DFT results

tetragonal Sr₂RuFeO₆ (space group P4/mmm, tetragonal) by DFT-PBEsol -> density of electronic states g(E) within roughly 0.2 eV on either side of the Fermi level 0.436 states/eV per atom, spin polarisation near the Fermi level 23.29 %, largest atomic spin magnetic moment 2.960 μ_B
hexagonal ordered Cd₀.₅Hg₀.₅Te (space group P6̄m2, hexagonal), at 1 GPa by DFT-PBE (remark: doubtful) -> density of electronic states g(E) within roughly 0.2 eV on either side of the Fermi level 0.257 states/eV per atom
Mg (space group Im-3m) by DFT-PBE -> density of electronic states g(E) within roughly 0.2 eV on either side of the Fermi level 0.436 states/eV per atom, avg. Fermi velocity vF 11.39 10⁵ m/s, elastic constant C11 34.08 GPa, elastic constant C12 36.38 GPa, elastic constant C44 30.64 GPa
KI3 (space group I4/mmm) by PBEsol+D3(BJ) (remark: doubtful) -> density of electronic states g(E) within roughly 0.2 eV on either side of the Fermi level 0.503 states/eV per atom